Computed values

Task: estimate the GGA-PBEsol result for substitutional Si on the Al site in AlCCr2 [R-3m, No. 166] (1-in-7 replacement).
Answer: unit-cell parameter a 2.802 angstrom, c 19.15 angstrom, average distance from the dopant site to its 12 nearest neighbors 2.719 angstrom and change in cell volume per atom -1.052 %

Q: What does LDA give for a neutral Hf self-interstitial in GeHf2O8Zr [I-42m, No. 121] (supercell size: 24 atoms, reference: pure elements) (remark: doubtful: it includes the strain energy of another functional's geometry)?
A: The formation energy is 2.13 eV.

Task: estimate the GGA-PBEsol result for the (110) surface of TiNbCN [C2/m] (7.8 Å film).
Answer: DOS within ~0.2 eV of EF 0.399 states/eV per atom

Task: estimate the vdW-DF3-opt1 result for substitutional As on the Si site in Cu3Si2Sr [P6_3/mmc, No. 194] (1-in-12 replacement).
Answer: DOS within ~0.4 eV of EF 0.376 states/eV per atom

Task: estimate the r2SCAN+SOC result for a (001) slab of Ge3Y2 [Immm, No. 71] (4.2 Å thick film).
Answer: WF 2.55 eV

Q: What does PET-OMat-S (machine-learned potential) give for substitutional Cd on the In site in In2Ir2Sr [I4/mmm, No. 139] (1-in-10 replacement)?
A: The substitution energy E_sub is 0.49 eV.

Q: What does rev-vdW-DF2 give for Bi2CaO4 [R-3m, No. 166]?
A: The harmonic mean of the directional hole effective masses is 1.582 mₑ, the elastic tensor component C11 is 123.4 GPa, the elastic tensor component C12 is 102.1 GPa, the elastic tensor component C13 is 20.02 GPa and the elastic tensor component C33 is 42.98 GPa.

Q: What does PBEsol+DMFT give for substitutional Ru on the Ge site in orthorhombic CuGeO3 (doped with 25% ruthenium) (remark: not the ground state)?
A: The highest long-lived on-site d-electron moment in the paramagnetic (PM) phase is 0.852 μB and the maximum equal-time d-shell moment is 1.251 μB.

Q: What does optB86b-vdW give for substitutional W on the Nb site in Ge2Nb [P3_212, No. 153] (1-in-9 replacement)?
A: The DOS within ~0.4 eV of EF is 0.358 states/eV per atom.

Q: What does HSE06 give for substitutional N on the O site (site 8 of 8) in HfNbO8Ti2 [Pmm2, No. 25] (1-in-16 replacement)?
A: The DOS within ~0.4 eV of EF is 0.104 states/eV per atom.

Task: estimate the BEEF-vdW result for HfS3Se3Zr2 [Cm, No. 8].
Answer: harmonic mean of the directional hole effective masses 0.292 mₑ

Q: What does HSE06 give for a neutral U vacancy in AuCu3-type UPb3 [Pm-3m] (32-atom cell) (remark: not the ground state)?
A: The DOS within ~0.4 eV of EF is 0.567 states/eV per atom, the spin polarization near the Fermi level is 15.08 %, the total spin magnetic moment of the cell is 18.98 μB and the largest on-site spin moment is 2.732 μB.